Q: What does LC-ωPBE + transition-state theory with a kT/h prefactor give for a Ge dangling bond with three Ge back-bonds in the near-interface region of Ge(001) covered by SiO2 (1.1 Å into the Ge from interface 2, total charge 0, reaction: Ge• + H2O → Ge-OH + H) (remark: one path at one site in one model; the released atom ends up bonded, not free; a higher saddle may be missing; not checked against measurements)?
A: The common logarithm of the forward rate coefficient in s⁻¹, with zero-point correction, at 125 °C is -7.2, the common logarithm of the forward rate coefficient in s⁻¹, with zero-point correction, at 400 °C is 1.2, the decadic logarithm of the ZPVE-corrected rate constant of the reverse reaction in s⁻¹ at 125 °C is 3.7 and the decadic logarithm of the ZPVE-corrected rate constant of the reverse reaction in s⁻¹ at 400 °C is 7.7.

Task: estimate the r²SCAN+rVV10 result for AsH3 adsorbed on Ge(100)-(2×1) with one OH and one H per dimer, all OH on the same side of the row (coverage 0.78 per nm², intact).
Answer: net Bader charge of the adsorbate 0.02 e and adsorption-induced vacuum level shift -0.01 eV

Task: estimate the DFT-r2SCAN result for an added sulfur atom in amorphous Ti42Si8N50 (in one cell, at the highest saddle of the easiest endless path, with nearby atoms N 2.07, Si 2.14, Ti 2.29, Ti 2.55 Å away) (remark: a learned potential made the glass).
Answer: Bader atomic charge q(S) -1.01 e, approximate V̄_S per atom 9.3 Å3 and largest shift in a host atom's position (one nitrogen atom) 2.71 angstrom

Q: What does DFT-HSE06 give for an N vacancy near the interface of Si3N4 on the polar faces of GaN (3.7 Å into the amorphous Si3N4 from interface 2, the N face, (000-1), of GaN against Si3N4, at a site bonded to 3 Si) (remark: one site in one model; this method missed its lab check)?
A: The isotropic hyperfine coupling constant A_iso of the 29Si nucleus with the most spin density, charge state +2 is -902.7 MHz.

Task: estimate the DFT-HSE06 result for a Cl–Ga defect pair (Cl_O–Ga_Zr) in baddeleyite (ZrO2) (charge -1, spin 1/2, on the O site with 3 Zr at a mean 2.09 Å, about C1 symmetry, nucleus: Ga with 5 O at 1.90 to 2.11 Å and 1 Cl at 2.34 Å, part of the defect, 4.63 Å from the atom with the most spin) (remark: this charge is never the stable one; the isotropic part lacks core polarization).
Answer: gallium-69 contact hyperfine constant 1.61 MHz and dipolar hyperfine coupling T(⁶⁹Ga) (A∥ = A_iso + 2T) -0.09 MHz

Task: estimate the ωB97M-V/SMD//B3LYP-D4 result for the intermediate in the aqueous oxidation of the Si-Si bond of SiF3-Si(SiH3)(GeH3)2 (a cluster model of SiGe) by HO2⁻ (3 further explicit waters, etchant at 1 mol/L, multistep oxidation; at this point: adduct).
Answer: bond order (Wiberg) of the Si–Si linkage to the departing fragment 0.82, IAO-derived charge of the silicon center 1.70 e, partial charge on the leaving silicon from intrinsic atomic orbital analysis -0.19 e and WBI(Si–O, new bond) 0.55

Task: estimate the HSE06-D3(BJ)//r²SCAN+rVV10 result for the ligand transfer F* + SOCl2 → Cl* + SOFCl, which hands Cl to a top Ga atom (originally bonded to 5 F) on (01-12) GaF3 at the fivefold site (2.01 nm² cell) (remark: r2SCAN+rVV10 missed its lab check on barriers; a more strongly bound state lies off this path; the barrier may be largely the molecule's release from another site; the ligand ends on another atom).
Answer: overall barrier including desorption (largest rise from any state to a later one) 1.08 eV

Task: estimate the DD-r²SCAN result for P at the Te position (P_Te) in zincblende CdTe (in its lowest form at each charge) (remark: not checked against measurements).
Answer: triply degenerate eigenvalue of the elastic dipole tensor (q = -1, E_F = E_v, > 0 for dilatation of the crystal) -6.1 eV